DFT results

Calculations on a Se_O center in monoclinic gallium(III) oxide (on O bonded to 3 Ga at 1.91 Å on average, magnetization 1 μB per cell at charge +1 and 0 μB per cell at charge 0) with HSE06 hybrid DFT (remark: one charge is never the lowest (negative U); the host also self-traps holes; such energies were too low in their lab check) yield an Eem for hole capture at q = 0 (vertical, if radiative) of 0.51 eV and a vertical photoionisation energy for hole release from charge state +1 of 2.56 eV.

Calculations on a Bi_Ti center in anatase (titania) (μ_tot(q = +1) = 0 μB, μ_tot(q = 0) = 1 μB) with r2SCAN meta-GGA (remark: one charge is never the lowest (negative U); the host also self-traps holes; such energies were too low in their lab check) yield an Eem for hole capture at q = 0 (vertical, if radiative) of 1.24 eV.

Calculations on an Os_Mg center in rock salt magnesia (μ_tot(q = +3) = 3 μB, μ_tot(q = +2) = 2 μB) with DD-r²SCAN (remark: such values missed their lab check) yield a classical (Franck-Condon) emission energy for radiative electron capture at charge +3 of 5.02 eV, a vertical optical ionization energy, electron to the conduction band, initial charge state +2 of 7.43 eV, an Eem for hole capture at q = +2 (vertical, if radiative) of 1.19 eV and a vertical photoionisation energy for hole release from charge state +3 of 3.60 eV.

With DD-r²SCAN, we obtain for F on O's site next to a vacancy of O in alpha-quartz SiO2 (P3221) (net spin 1 μB at charge +2 and 0 μB at charge +1, in a metastable form at charge +2) (remark: one charge is never the lowest (negative U); the pair isn't bound at some charges; such values missed their lab check) a classical (Franck-Condon) emission energy for radiative electron capture at charge +2 of 5.51 eV and a vertical photoionisation energy for hole release from charge state +2 of 5.07 eV.

Calculations on a Fe_Ga center in CuAu-I ordered InGaAs2 (No. 115) (μ_tot(q = 0) = 5 μB, μ_tot(q = -1) = 4 μB) with HSE06 hybrid DFT (remark: such energies were too low in their lab check) yield a classical (Franck-Condon) emission energy for radiative electron capture at charge 0 of 0.33 eV, a vertical optical ionization energy, electron to the conduction band, initial charge state -1 of 0.51 eV, an Eem for hole capture at q = -1 (vertical, if radiative) of 0.12 eV and a vertical photoionisation energy for hole release from charge state 0 of 0.30 eV.

Calculations on vanadium incorporated on the La sublattice in hexagonal lanthana (No. 164) (M_tot = 3 μ_B at q = -1, M_tot = 4 μ_B at q = -2, metastable state at q = -1) with r2SCAN meta-GGA (remark: it has rearranged away from the named sites; the host also self-traps holes; such energies were too low in their lab check) yield an Eem for hole capture at q = -2 (vertical, if radiative) of 2.82 eV.

Calculations on S on N's site next to a vacancy of Al in wurtzite AlN (P63mc) (net spin 2 μB at charge 0 and 1 μB at charge -1, in a metastable form at charge -1) with HISS (remark: such values missed their lab check) yield a classical (Franck-Condon) emission energy for radiative electron capture at charge 0 of 3.16 eV, a vertical optical ionization energy, electron to the conduction band, initial charge state -1 of 4.92 eV, an Eem for hole capture at q = -1 (vertical, if radiative) of 1.70 eV and a vertical photoionisation energy for hole release from charge state 0 of 3.46 eV.

With r2SCAN meta-GGA, we obtain for the H_i–Sn_Zn pair in wurtzite zinc(II) oxide (μ_tot(q = +2) = 1 μB, μ_tot(q = +1) = 0 μB) (remark: one charge is never the lowest (negative U); the pair isn't bound at some charges; such energies were too low in their lab check) a classical (Franck-Condon) emission energy for radiative electron capture at charge +2 of 0.48 eV and a vertical photoionisation energy for hole release from charge state +2 of 0.78 eV.

With HISS, we obtain for a N_O center in o-hafnia (No. 29) (at the O site with 4 Hf neighbors (average distance 2.18 Å), spin moment 1 μB in the 0 charge state and 0 μB in the -1 charge state, with the 0 charge state in a metastable structure) (remark: such values missed their lab check) a classical (Franck-Condon) emission energy for radiative electron capture at charge 0 of 3.34 eV, a vertical optical ionization energy, electron to the conduction band, initial charge state -1 of 6.05 eV, an Eem for hole capture at q = -1 (vertical, if radiative) of 0.92 eV and a vertical photoionisation energy for hole release from charge state 0 of 3.63 eV.

Calculations on Ni on Si's site in Si2N2O (Cmc21) (net spin 3 μB at charge -1 and 2 μB at charge -2) with HISS (remark: such values missed their lab check) yield a classical (Franck-Condon) emission energy for radiative electron capture at charge -1 of 2.90 eV, a vertical optical ionization energy, electron to the conduction band, initial charge state -2 of 4.78 eV, an Eem for hole capture at q = -2 (vertical, if radiative) of 2.65 eV and a vertical photoionisation energy for hole release from charge state -1 of 4.53 eV.

With HSE06 hybrid DFT, we obtain for a Ni_Y center in cubic yttria (at the Y site with 6 O neighbors (average distance 2.28 Å), spin moment 1 μB in the +2 charge state and 0 μB in the +1 charge state, with the +2 charge state in a metastable structure) (remark: the same atoms are lower as another defect; such energies were too low in their lab check) a classical (Franck-Condon) emission energy for radiative electron capture at charge +2 of 4.02 eV.

With HSE06 hybrid DFT, we obtain for Rh on Hf's site in HfZrO4 (Pc) (net spin 1 μB at charge 0 and 0 μB at charge -1) (remark: the host also self-traps holes; such energies were too low in their lab check) an Eem for hole capture at q = -1 (vertical, if radiative) of 1.03 eV and a vertical photoionisation energy for hole release from charge state 0 of 2.84 eV.

Calculations on a Mn_Hf center in hafnon (hafnium orthosilicate) (μ_tot(q = -1) = 4 μB, μ_tot(q = -2) = 5 μB) with HISS (remark: such values missed their lab check) yield a classical (Franck-Condon) emission energy for radiative electron capture at charge -1 of 3.34 eV, a vertical optical ionization energy, electron to the conduction band, initial charge state -2 of 6.24 eV, an Eem for hole capture at q = -2 (vertical, if radiative) of 1.97 eV and a vertical photoionisation energy for hole release from charge state -1 of 4.87 eV.

With HSE06 hybrid DFT, we obtain for a V_Zr center in zircon (ZrSiO4) (μ_tot(q = -3) = 1 μB, μ_tot(q = -4) = 0 μB) (remark: one charge is never the lowest (negative U); such energies were too low in their lab check) a classical (Franck-Condon) emission energy for radiative electron capture at charge -3 of 3.08 eV, a vertical optical ionization energy, electron to the conduction band, initial charge state -4 of 5.60 eV, an Eem for hole capture at q = -4 (vertical, if radiative) of 0.86 eV and a vertical photoionisation energy for hole release from charge state -3 of 3.38 eV.

With HSE06 hybrid DFT, we obtain for the Sc_Ga–P_N pair in hexagonal gallium(III) nitride (μ_tot(q = +1) = 1 μB, μ_tot(q = 0) = 0 μB) (remark: the pair isn't bound at some charges; such energies were too low in their lab check) a classical (Franck-Condon) emission energy for radiative electron capture at charge +1 of 2.38 eV and a vertical photoionisation energy for hole release from charge state +1 of 0.84 eV.

Calculations on Ni on Al's site in rhombohedral LaAlO3 (R-3c) (net spin 0 μB at charge +1 and 1 μB at charge 0) with HISS (remark: such values missed their lab check) yield a classical (Franck-Condon) emission energy for radiative electron capture at charge +1 of 3.39 eV, a vertical optical ionization energy, electron to the conduction band, initial charge state 0 of 5.95 eV, an Eem for hole capture at q = 0 (vertical, if radiative) of 0.21 eV and a vertical photoionisation energy for hole release from charge state +1 of 2.77 eV.

With HSE06 hybrid DFT, we obtain for a Pt_Zr center in monoclinic zirconium dioxide (No. 14) (μ_tot(q = +2) = 2 μB, μ_tot(q = +1) = 1 μB) (remark: the same atoms are lower as another defect; such energies were too low in their lab check) a classical (Franck-Condon) emission energy for radiative electron capture at charge +2 of 4.21 eV.

Calculations on the V_C–O_C pair in carbon (No. 227) (μ_tot(q = 0) = 2 μB, μ_tot(q = -1) = 3 μB) with HISS (remark: the spin is unsure; such values missed their lab check) yield a classical (Franck-Condon) emission energy for radiative electron capture at charge 0 of 0.96 eV, a vertical optical ionization energy, electron to the conduction band, initial charge state -1 of 3.89 eV, an Eem for hole capture at q = -1 (vertical, if radiative) of 2.13 eV and a vertical photoionisation energy for hole release from charge state 0 of 5.06 eV.

Calculations on a Nb_Al center in alpha-aluminum oxide (No. 167) (μ_tot(q = +1) = 1 μB, μ_tot(q = 0) = 2 μB) with r2SCAN meta-GGA (remark: such energies were too low in their lab check) yield a classical (Franck-Condon) emission energy for radiative electron capture at charge +1 of 1.98 eV, a vertical optical ionization energy, electron to the conduction band, initial charge state 0 of 4.28 eV, an Eem for hole capture at q = 0 (vertical, if radiative) of 2.87 eV and a vertical photoionisation energy for hole release from charge state +1 of 5.17 eV.

Calculations on the V_Ga–As_Ga pair in zinc blende gallium(III) arsenide (μ_tot(q = +1) = 2 μB, μ_tot(q = 0) = 1 μB) with DD-r²SCAN (remark: the same atoms are lower as another defect; the spin is unsure; such values missed their lab check) yield a classical (Franck-Condon) emission energy for radiative electron capture at charge +1 of 1.06 eV and a vertical photoionisation energy for hole release from charge state +1 of 0.29 eV.

With r2SCAN meta-GGA, we obtain for an Au_Zn center in sphalerite zinc(II) selenide (μ_tot(q = 0) = 1 μB, μ_tot(q = -1) = 0 μB) (remark: such energies were too low in their lab check) a classical (Franck-Condon) emission energy for radiative electron capture at charge 0 of 1.19 eV, a vertical optical ionization energy, electron to the conduction band, initial charge state -1 of 1.52 eV, an Eem for hole capture at q = -1 (vertical, if radiative) of 0.36 eV and a vertical photoionisation energy for hole release from charge state 0 of 0.69 eV.

With HISS, we obtain for Mg on Si's site next to Mg on Si's site in 4H-SiC (P63mc) (on the quasi-cubic site of Si and the quasi-cubic site of Si, net spin 2 μB at charge -2 and 1 μB at charge -3) (remark: the spin is unsure; the pair isn't bound at some charges; such values missed their lab check) a classical (Franck-Condon) emission energy for radiative electron capture at charge -2 of 1.50 eV, a vertical optical ionization energy, electron to the conduction band, initial charge state -3 of 2.43 eV, an Eem for hole capture at q = -3 (vertical, if radiative) of 1.25 eV and a vertical photoionisation energy for hole release from charge state -2 of 2.18 eV.

With HSE06 hybrid DFT, we obtain for a vacancy of N in h-BN (P63/mmc) (net spin 1 μB at charge 0 and 0 μB at charge -1) (remark: such energies were too low in their lab check) a classical (Franck-Condon) emission energy for radiative electron capture at charge 0 of 0.66 eV, a vertical optical ionization energy, electron to the conduction band, initial charge state -1 of 2.04 eV, an Eem for hole capture at q = -1 (vertical, if radiative) of 3.51 eV and a vertical photoionisation energy for hole release from charge state 0 of 4.88 eV.

Calculations on the Si_N–B_Si pair in β-silicon nitride (at the N site with 3 Si neighbors (average distance 1.73 Å), spin moment 1 μB in the -1 charge state and 0 μB in the -2 charge state, with the -2 charge state in a metastable structure) with HSE06 hybrid DFT (remark: one charge is never the lowest (negative U); the same atoms are lower as another defect; such energies were too low in their lab check) yield a classical (Franck-Condon) emission energy for radiative electron capture at charge -1 of 0.09 eV, a vertical optical ionization energy, electron to the conduction band, initial charge state -2 of 1.53 eV, an Eem for hole capture at q = -2 (vertical, if radiative) of 4.24 eV and a vertical photoionisation energy for hole release from charge state -1 of 5.67 eV.